First-principles data

reaction Ru(tmm)(CO)3* → Ru(CO)3* + tmm* on Ru(0001) precovered with 10.1 O per nm², 1.59 nm² cell, tmm: trimethylenemethane by rev-vdW-DF2 (remark: this method missed its lab check on clean surfaces' barriers; the barrier may be far too high, as the path may not begin at the reactant's lowest pose; DFT didn't follow the whole path; the clean surface's value is doubtful; it binds differently on the clean surface) -> energy of the transition state less that on the clean surface, both relative to the gas 3.30 eV
the reaction BH3* → BH2* + H* on Mo(110) precovered with 2.9 (CH3)3CN per nm², 1.75 nm² cell by RPBE//rev-vdW-DF2 (remark: the barrier may be too high, as the path starts above the reactants' lowest state; the clean surface's cell may differ in width) -> energy of the transition state less that on the clean surface, both relative to the gas 0.34 eV
step Rh(CH₂CHCH₂)₃* + H* → Rh(CH₂CHCH₂)₂* + CH₃CHCH₂* on Rh(111) with a preadsorbed H coverage of 5.1 nm⁻², supercell area of 1.57 nm² by optB88-vdW//rev-vdW-DF2 (remark: the same calculation in rev-vdW-DF2 missed its lab check on clean surfaces' barriers; a lower path, on which other bonds change too, may exist; only an estimate, as no saddle converged; the clean surface's cell may differ in width; the clean surface's value is doubtful) -> energy of the transition state less that on the clean surface, both relative to the gas 0.06 eV
Ir(C₂H₄)(a) → Ir(a) + C₂H₄(a) step on the Ir(111) slab with a pre-existing I adlayer of 3.9 atoms per nm², supercell area of 1.03 nm² by optB88-vdW//rev-vdW-DF2 (remark: the same calculation in rev-vdW-DF2 missed its lab check on clean surfaces' barriers; the clean surface was searched harder than the layer; DFT didn't follow the whole path) -> energy of the transition state less that on the clean surface, both relative to the gas 0.11 eV
reaction AlH3(N(CH3)3)* → AlH2(N(CH3)3)* + H* on Al/Ni-terminated NiAl(110) precovered with 1.2 acac per nm², 1.64 nm² cell, acac: acetylacetonate by optB88-vdW//rev-vdW-DF2 (remark: the same calculation in rev-vdW-DF2 missed its lab check on clean surfaces' barriers; the clean surface's cell may differ in width) -> energy of the transition state less that on the clean surface, both relative to the gas -0.01 eV
SiH₂Cl₂(ads) → SiH₂Cl(ads) + Cl(ads) on TiSi₂(111) (C54 phase, Si termination, Br precoverage 8.8 nm⁻²), supercell area of 1.36 nm² by RPBE//rev-vdW-DF2 (remark: the layer has a lower arrangement that the search missed; the surface itself rearranges; counts from the reactant's rearranged layer; the top may be too high, as its layer is in a higher form than the reactant's; the search may have missed a lower arrangement of the layer; may include a further rebuilding of the surface; the layer is metastable; only an estimate, as no saddle converged; it binds differently on the clean surface; the clean surface's value is doubtful) -> energy of the transition state less that on the clean surface, both relative to the gas 3.66 eV